Calculated properties

Calculations on a sheet of Hf2Ta2S3Se5 (Pm) (2 layers) with LDA yield a density of states within about 0.2 eV of the Fermi level of 0.419 states/eV per atom.
With PBEsol, we obtain for a (100) slab of NbFe₄B₂ (Cmmm) (5.0 Å film) a density of states within about 0.2 eV of the Fermi level of 0.967 states/eV per atom, a spin polarisation near the Fermi level of -15.12 % and a largest spin moment on one atom of 2.211 μB.
With HSE06, we obtain for the (110) surface of IrGaGe2 (Cmcm) (7.1 Å film) a density of states within about 0.2 eV of the Fermi level of 0.272 states/eV per atom.
Calculations on the (110) surface of MgHfPtPd (F-43m) (9.1 Å film) with HISS (remark: doubtful) yield a density of states within about 0.2 eV of the Fermi level of 0.520 states/eV per atom.